Calculated properties

When As substituting for Se (site 3 of 4) in W3MoS2Se4Te2 (P3m1) (1 in 12) is calculated with r2SCAN+D3(BJ), the substitution energy is 1.47 eV. When P_Se (site 1 of 2) in cadmium selenide CdSe (#59) (on 1 of 12 sublattice sites) is calculated with r2SCAN+rVV10, the substitution energy is 2.18 eV.